Computed values

* AlMo$_{2}$N$_{4}$V (P3m1): PET-OMAD-S (machine-learned potential) lowest optical phonon at the zone centre (negative if imaginary) 79.38 cm⁻¹
* MgC$_{2}$ (magnesium acetylide) (C2/m): DFT (PBEsol) lowest optical phonon at the zone centre (negative if imaginary) 155.2 cm⁻¹, mean electronic relative permittivity 4.697, long-wavelength refractive index (mean over directions) 2.167
* HgMg$_{2}$Te$_{4}$Zn (Pmm2): r2SCAN meta-GGA lowest optical phonon at the zone centre (negative if imaginary) 26.09 cm⁻¹, mean electronic relative permittivity 7.057, long-wavelength refractive index (mean over directions) 2.656
* IrMo (P4/mmm): HSE12s lowest optical phonon at the zone centre (negative if imaginary) 143.6 cm⁻¹
* As$_{2}$Na$_{2}$Th (P$\bar{3}$m1), biaxial ε$_{∥}$ = +2.4%, (11$\bar{2}$0) plane: PET-OMat-S (machine-learned potential) lowest optical phonon at the zone centre (negative if imaginary) 89.28 cm⁻¹
* antiperovskite Mg$_{3}$NSb, 5 GPa: DFT (PBEsol) lowest optical phonon at the zone centre (negative if imaginary) 168.6 cm⁻¹, birefringence (extraordinary less ordinary index) 0.000
* AlF$_{6}$La (Fm$\bar{3}$m): r2SCAN meta-GGA lowest optical phonon at the zone centre (negative if imaginary) -27.23 cm⁻¹, mean electronic relative permittivity 1.905, long-wavelength refractive index (mean over directions) 1.380, birefringence (extraordinary less ordinary index) 0.000
* Cu$_{2}$GeS$_{3}$TeZn (Cm), +4.5% [001]/[010] shear strain: HSE06 hybrid DFT lowest optical phonon at the zone centre (negative if imaginary) 70.58 cm⁻¹